Computed values

## AgScBaTe₂Se (Cmcm)
DFT-PBEsol results
formation energy: -1.26 eV per atom

## Cu₃Mg₂As (R3̄m)
rev-vdW-DF2 results
theoretical band gap: 0.00 eV

## CuAuIn₄ (I422)
DFT (r2SCAN) results
volume: 20.9 Å3/atom

## In₄N₂PAs (Pm), shear strain of +4.5% between the [010] and [001] directions
DFT (r2SCAN) results
DOS within ~0.2 eV of EF: 0.121 states/eV per atom
strain energy Es: 4.281 meV atom⁻¹
shear stress component: 1.414 GPa

## Al₇Ag₂ (P3̄1m)
EAM (force field) results
bulk modulus B0: 94 GPa

## AlIn₂N₃ (I4̄m2), biaxial ε∥ = +1.5%, (001) plane
DFT-PBEsol results
volume: 13.7 Å3/atom

## YIn2AlN4 (Pmm2)
HISS results
electron effective mass m*: 0.25 mₑ

## SnCsCl₂Br (Cm)
SOGGA results
electron effective mass m*: 0.23 mₑ

## K3Ta2BiO9 (P-3m1), +2.25% biaxial strain in the (0001) plane, other dimensions held
HISS results
wavenumber of the lowest-lying optical phonon at the Brillouin zone centre (negative if imaginary): 101.6 cm^-1

## Al₄CuNi₂ (I4/mmm), lattice parameters set to Ni₂CuZn₄ values
DFT (LDA) results
DOS within ~0.2 eV of EF: 0.327 states/eV per atom
highest spin moment of any atom: 0.000 Bohr magnetons

## GaNi₂Mo (P4/mmm)
r²SCAN+SOC results
volume: 12.4 Å3/atom

## AlWTi₂ (P4/mmm)
LDA (VWN) results
DOS within ~0.4 eV of EF: 0.687 states/eV per atom

## AgY₂Cd (P4/mmm)
WC results
DOS within ~0.2 eV of EF: 0.994 states/eV per atom
mean Fermi velocity ⟨vF⟩: 2.763 10⁵ m/s

## WYO₄ (C2/c)
DFT (LDA) results
DOS within ~0.4 eV of EF: 0.476 states/eV per atom

## Ti2Ta (Cmcm), on the lattice of Ti2V
DFT (r2SCAN) results
DOS within ~0.2 eV of EF: 0.995 states/eV per atom

## AgMgCsO₂ (Cmme)
DFT-PBEsol results
formation energy: -1.45 eV per atom